[GGA-PBE] Heusler Ru2TaAl: formation energy = -0.73 eV per atom
[r²SCAN] Gd2SnSe4 (space group Fdd2): formation energy = -1.57 eV per atom
[r2SCAN+rVV10] triclinic AgTaCl7 (space group P1): formation energy = -1.27 eV per atom
[r2SCAN+U] cubic Cs2PbMnF6 (space group Fm-3m): formation energy = -2.88 eV per atom
[r²SCAN] monoclinic Li3Ni4CrO8 (space group C2/m): formation energy = -1.68 eV per atom
[r²SCAN] RbK2Ag2Au5 (space group Cmmm): formation energy = -0.24 eV per atom
[HSE06+D3] orthorhombic POBr3 (space group Pnma): formation energy = -0.81 eV per atom; vs experimental value: formation enthalpy = -114.6 kcal/mol (relative to white phosphorus)
[r²SCAN] rhombohedral Ti3W2Mo4C9 (space group R-3m): formation energy = -0.47 eV per atom
[r2SCAN+rVV10] trigonal TaSCl (space group P31m): formation energy = -1.29 eV per atom
[r2SCANh] PbAuO2Br (space group Cmcm): formation energy = -0.64 eV per atom
[r²SCAN] Sr2Cd17 (space group R-3m): formation energy = -0.18 eV per atom
[r²SCAN] monoclinic K2LiBO3 (space group C2): formation energy = -2.15 eV per atom
[r²SCAN] Co2H (space group Pnnm): formation energy = 0.07 eV per atom
[r2SCAN+rVV10] rhombohedral TlLuS2 (space group R3m): formation energy = -1.68 eV per atom
[r2SCAN+rVV10] orthorhombic CoCl2 (space group Imma): formation energy = -1.06 eV per atom; vs experimental value: CoCl2 (CdCl2 type, R-3m): formation enthalpy = -313 kJ/mol
[r2SCANh] Ra2LaTaO6 (space group R3): formation energy = -3.18 eV per atom
[r²SCAN] rhombohedral Sr3Rh4As4 (space group R3): formation energy = -0.76 eV per atom
[r²SCAN] tetragonal NaCrTe (space group P4/nmm): formation energy = -0.59 eV per atom
[GGA-PBE] hexagonal CrVN2 (space group P-6m2): formation energy = -0.81 eV per atom
[r2SCAN+U] LiMnF5 (space group I-4): formation energy = -2.70 eV per atom
[r2SCAN+U] cubic TlCoF6 (space group Fm-3m): formation energy = -2.02 eV per atom
[r²SCAN] hexagonal ThNi2Pt3 (space group P6/mmm): formation energy = -0.74 eV per atom
[r2SCAN+rVV10] Sr2MnAs2 (space group Ibam): formation energy = -1.19 eV per atom
[r²SCAN] hexagonal Lu5CuPb3 (space group P63/mcm): formation energy = -0.52 eV per atom